Q: What does r2SCAN give for an O atom (bonded to 1 Ga and 2 Zn; 2.78 Å from the defect) at an O vacancy holding two H (charge +2; as one H on metal and a hydroxyl; the missing O was bonded to 1 Ga and 2 Zn; nearest metals Ga at 1.7 Å, Zn at 2.1 Å, Zn at 2.1 Å, Zn at 2.9 Å and Zn at 3.8 Å) in a-Ga-Zn-O (cation ratio Ga:Zn = 1:1) (remark: such values missed their lab check; a learned potential made the glass)?
A: The nuclear quadrupole coupling constant C_Q of ¹⁷O is 5.31 MHz and the quadrupole asymmetry parameter η is 0.38.

Q: What does LAK on r²SCAN geometries give for an O atom (bonded to 2 In and 1 Ga; 3.53 Å from the defect) at an O vacancy holding one H (charge -1; as H on metal; the missing O was bonded to 3 In and 1 Zn; nearest metals Zn at 2.1 Å, In at 2.3 Å, In at 2.5 Å, In at 2.5 Å and In at 2.8 Å) in reduced-density amorphous InGaZnO4 (ρ = 5.53 g cm⁻³) (remark: such values missed their lab check; a learned potential made the glass; it may ionize in a larger cell; metals trap two of the electrons, and in HSE06 such forms are almost never as stable as charge +1)?
A: The nuclear quadrupole coupling constant C_Q of ¹⁷O is 4.44 MHz.